Simulation summary

| Compound | Space group | Theory | First-neighbor distance r(Bi–O) [angstrom] | First-neighbor distance r(Er–O) [angstrom] | First-neighbor distance r(Bi–Cl) [angstrom] |
|---|---|---|---|---|---|
| Bi2ErO4Cl | P4/mmm | DFT (r2SCAN) | 2.22 | 2.35 | 3.38 |